Simulation summary

With hybrid DFT (HSE06), we obtain for an O vacancy with one H 2.6 Å away (charge 0; as H on metal; the missing O was bonded to 3 In and 1 Zn; the metals nearest to the vacant site are In at 1.8 Å, Zn at 1.9 Å, In at 2.2 Å, In at 2.7 Å and In at 3.4 Å) in amorphous indium zinc oxide with an atomic In:Zn ratio of 2:1 (remark: not checked against measurements; a learned potential made the glass; the structure isn't a minimum in HSE06; it may ionize in a larger cell) an energy relative to the average of the two neighboring charge states (positive if this form is never stable) of 1.26 eV.

With hybrid DFT (HSE06), we obtain for interstitial H (charge 0; as unbonded H; nearest metals Zn at 2.3 Å, Ga at 2.5 Å, Zn at 2.7 Å, Ga at 2.7 Å and In at 2.7 Å) in In-Ga-Zn oxide (amorphous, 1:2:1 metal atomic ratio) (remark: not checked against measurements; a learned potential made the glass) a negative-U indicator E(q) − [E(q+1) + E(q−1)]/2, positive if this form is never stable, counting only the hydride at -1 of 1.72 eV.

With hybrid DFT (HSE06), we obtain for an O vacancy holding one H (charge 0; as H on metal; the missing O was bonded to 2 Ga and 1 Zn; nearest metals Zn at 1.7 Å, Ga at 2.1 Å, Ga at 2.5 Å, Ga at 3.0 Å and Ga at 3.2 Å) in amorphous gallium zinc oxide with an atomic Ga:Zn ratio of 2:1 (remark: not checked against measurements; a learned potential made the glass; it may ionize in a larger cell) an energy relative to the average of the two neighboring charge states (positive if this form is never stable) of 0.79 eV.

Calculations on an O vacancy holding one H (charge 0; as H on metal; the missing O was bonded to 4 In; nearest metals In at 1.8 Å, In at 2.4 Å, In at 2.7 Å, In at 2.7 Å and Zn at 3.4 Å) in amorphous In-Zn oxide (In:Zn = 5:1) with hybrid DFT (HSE06) (remark: not checked against measurements; a learned potential made the glass; it may ionize in a larger cell) yield an energy relative to the average of the two neighboring charge states (positive if this form is never stable) of 0.93 eV.

Calculations on an O vacancy with one H 3.4 Å away (charge 0; as H on metal; the missing O was bonded to 2 In and 1 Ga; the metals nearest to the vacant site are In at 2.0 Å, In at 2.1 Å, In at 3.4 Å, In at 3.5 Å and In at 3.7 Å) in amorphous indium gallium oxide with an atomic In:Ga ratio of 3:1 with hybrid DFT (HSE06) (remark: not checked against measurements; a learned potential made the glass) yield an energy relative to the average of the two neighboring charge states (positive if this form is never stable) of 1.31 eV.